Simulation summary

HSE06+D3 run on zinc-blende GaP (space group F-43m) finished: elastic modulus C33 = 149 GPa, elastic modulus C44 = 75.7 GPa, elastic modulus C66 = 75.7 GPa [lab value: C44 = 70.3 GPa (298 K)]
r2SCAN0 run on rock-salt rubidium fluoride finished: elastic modulus C33 = 66.4 GPa, elastic modulus C44 = 9.6 GPa, elastic modulus C66 = 9.6 GPa [lab value: C44 = 9.1 GPa (rock salt, single crystal)]
r2SCAN run on C54 titanium disilicide finished: elastic modulus C33 = 428 GPa, elastic modulus C44 = 78.8 GPa, elastic modulus C66 = 122 GPa
PBE run on orthorhombic ZnSb (space group Pbca) finished: elastic modulus C33 = 84.8 GPa, elastic modulus C44 = 19.1 GPa, elastic modulus C66 = 30.1 GPa
revPBE+D3 run on zircon-type BVO finished: elastic modulus C33 = 260 GPa, elastic modulus C44 = 34.8 GPa, elastic modulus C66 = 7.3 GPa
vdW-DF3-opt2 run on cubic vanadium mononitride finished: elastic modulus C33 = 656 GPa, elastic modulus C44 = 127 GPa, elastic modulus C66 = 127 GPa [lab value: VN (cubic, Fm-3m): C44 = 138 GPa (epitaxial single-crystal film on MgO(001), 1.2 um thick, SAW velocity directional variation)]
rev-vdW-DF2 run on copper (space group Fm-3m, no. 225) finished: elastic modulus C33 = 185 GPa, elastic modulus C44 = 79.8 GPa, elastic modulus C66 = 79.8 GPa [lab value: C44 = 75 GPa (single crystal, 300 K), C66 = 75.2 GPa (single crystal)]
PBE+U run on half-Heusler HfCoSb (space group F-43m) finished: elastic modulus C33 = 272 GPa, elastic modulus C44 = 73.5 GPa, elastic modulus C66 = 73.5 GPa